Simulation summary

formula & space group & functional & result \\
\hline
C16H11F3O & P-1 & r²SCAN+rVV10 shifted to the HSE06 gap & long-wavelength index of refraction 1.83; clamped-ion dielectric permittivity ε(∞) 3.34; refractive index at a wavelength of 589 nm 1.92; birefringence in the long-wavelength limit 0.529; birefringence at 589 nm 0.678; νd 10 \\
CsAgSeBr6 & P312 & r²SCAN+rVV10 shifted to the HSE06 gap & long-wavelength index of refraction 2.14; clamped-ion dielectric permittivity ε(∞) 4.57; refractive index at a wavelength of 589 nm 2.35; birefringence in the long-wavelength limit 0.076; birefringence at 589 nm 0.168; photon energy at which the direct absorption coefficient reaches 1 μm⁻¹ 2.63 eV \\